Computed values

| crystal | symmetry | method | depth of absorption at 58.4 nm by TDDFT [nm] | reflectance at 30.4 nm by TDDFT [%] | reflectance at 58.4 nm by TDDFT [%] |
|---|---|---|---|---|---|
| Tc3B4C | P-6m2 | LDA | 5.1 | 0.56 | 40.4 |